Simulation summary

ruthenium (No. 194), (0001) cleavage with N occupying interstitial sites on the fracture plane, N coverage 3.95 atoms nm⁻² or 1 per 4 primitive 1×1 cells, no net cell charge, cleavage through a 2.13 Å interlayer gap by r²SCAN+rVV10 on r²SCAN geometries (remark: not checked against measurements) => segregation energy per N atom from the bulk to the relaxed fracture surface (negative for an embrittler) -2.92 eV, relative change in relaxed cleavage energy compared with the pristine crystal -28.3 %, Griffith work of fracture after relaxation (both fracture surfaces together) 4.68 J m-2